α-quartz SiO2 (space group P3221), N on O's site next to S on O's site, charge 0, spin 1/2, about C1 symmetry, nucleus: Si with 3 O at 1.60 to 1.61 Å and 1 S at 2.09 Å, 4.33 Å from the atom with the most spin by r2SCAN on HSE06 geometries (remark: the isotropic part lacks core polarization) → ²⁹Si isotropic hf coupling (Axx + Ayy + Azz)/3 -2.29 MHz, anisotropic ²⁹Si hyperfine constant b (A∥ = a + 2b) -1.32 MHz
c-elemental silicon, gallium–gold complex (GaSi–AuSi), charge 0, spin 1, about C3v symmetry, nucleus: Si with 4 Si at 2.34 to 2.36 Å, 3.91 Å from the atom with the most spin, mean of 6 alike by DD-PBE0 on HSE06 geometries (remark: the ground state is unsure; the isotropic part lacks core polarization) → ²⁹Si isotropic hf coupling (Axx + Ayy + Azz)/3 -3.83 MHz, anisotropic ²⁹Si hyperfine constant b (A∥ = a + 2b) -1.90 MHz
4H-carborundum, substitutional vanadium impurity at the silicon site next to a substitutional phosphorus impurity at the silicon site, 4H polytype, charge 0, spin 1, on the quasi-cubic site of Si and the quasi-cubic site of Si, about C1 symmetry, nucleus: Si with 4 C at 1.84 to 1.90 Å, 3.09 Å from the atom with the most spin, mean of 2 alike by DD-PBE0 on HSE06 geometries (remark: the isotropic part lacks core polarization) → ²⁹Si isotropic hf coupling (Axx + Ayy + Azz)/3 -18.2 MHz, anisotropic ²⁹Si hyperfine constant b (A∥ = a + 2b) -0.96 MHz
β-Si3N4 (space group P63/m), Ag on Si's site, charge -2, spin 1/2, about Cs symmetry, nucleus: Si with 4 N at 1.67 to 1.74 Å, 3.06 Å from the atom with the most spin by DD-PBE0 on HSE06 geometries (remark: the isotropic part lacks core polarization) → ²⁹Si isotropic hf coupling (Axx + Ayy + Azz)/3 6.32 MHz, anisotropic ²⁹Si hyperfine constant b (A∥ = a + 2b) -1.98 MHz
Si2N2O (space group Cmc21), B on Si's site next to C on N's site, charge -1, spin 1/2, about C1 symmetry, nucleus: Si with 1 O at 1.64 Å, 2 N at 1.73 to 1.74 Å and 1 C at 1.81 Å, 1.81 Å from the atom with the most spin by r2SCAN on HSE06 geometries (remark: the isotropic part lacks core polarization) → ²⁹Si isotropic hf coupling (Axx + Ayy + Azz)/3 40.5 MHz, anisotropic ²⁹Si hyperfine constant b (A∥ = a + 2b) -2.01 MHz
hafnium(IV) silicate (space group I4₁/amd), fluorine–aluminum complex (FO–AlSi), charge -1, spin 1/2, about Cs symmetry, nucleus: Si with 4 O at 1.60 to 1.63 Å, 3.64 Å from the atom with the most spin, mean of 2 alike by HSE06 (remark: this charge is never the stable one; the isotropic part lacks core polarization) → ²⁹Si isotropic hf coupling (Axx + Ayy + Azz)/3 -0.77 MHz, anisotropic ²⁹Si hyperfine constant b (A∥ = a + 2b) -1.00 MHz
zinc blende Si₀.₅Ge₀.₅, substitutional rhenium impurity at the silicon site (ReSi), an ordered alloy, charge +1, spin 1, about Td symmetry, nucleus: Si with 4 Ge at 2.40 to 2.41 Å, 3.96 Å from the atom with the most spin, mean of 12 alike by r2SCAN on HSE06 geometries (remark: the isotropic part lacks core polarization) → ²⁹Si isotropic hf coupling (Axx + Ayy + Azz)/3 -15.2 MHz, anisotropic ²⁹Si hyperfine constant b (A∥ = a + 2b) -1.65 MHz
c-boron nitride, vacancy–silicon complex (VN–SiB), charge -1, spin 1/2, about C1 symmetry, nucleus: Si with 3 N at 1.89 to 1.97 Å and 3 B at 2.00 to 2.14 Å, part of the defect, 2.14 Å from the atom with the most spin by HSE06 (remark: the isotropic part lacks core polarization) → ²⁹Si isotropic hf coupling (Axx + Ayy + Azz)/3 43.7 MHz, anisotropic ²⁹Si hyperfine constant b (A∥ = a + 2b) -30.5 MHz